Compound & System & Theory & Remark & +1/0 CTL referenced to the 4H-SiC VBM [eV] \\
\hline
C dangling bond (backed by three C, a C on a Si site of the top layer) with P in place of the C near the interface of SiO2 on the polar faces of 4H-SiC (model 4) & 1.1 Å into the 4H-SiC from interface 1, the Si face, (0001), of 4H-SiC against SiO2 & DFT-HSE06 & one site in one model; this method missed its lab check & 0.70 \\